First-principles data

Formula	Space group	Theory	Remark	Top optical phonon [cm-1]
CdZnSn2Sb4	I-4	r2SCAN+rVV10	without LO-TO splitting	193
RbPt2S3	R-3m	r²SCAN	without LO-TO splitting	352
AgHg2GaS4	I-42m	r²SCAN	without LO-TO splitting	332
chalcopyrite GaAs0.5P0.5	-	r²SCAN	without LO-TO splitting	369